DFT results

r2SCAN+rVV10 with HSE06 band edges run on elpasolite Cs₂NaErCl₆, Na_Cs center (remark: 4f levels left out) finished: (1−/0) thermodynamic transition level above the valence band edge = 6.57 eV, (1−/0) thermodynamic transition level below the conduction band edge = 0.14 eV
r2SCAN+rVV10 with HSE06 band edges run on monoclinic AgZnInSe₃ (space group Cm), Sr_Ag center finished: (0/1+) thermodynamic transition level above the valence band edge = 0.94 eV, (0/1+) thermodynamic transition level below the conduction band edge = 0.01 eV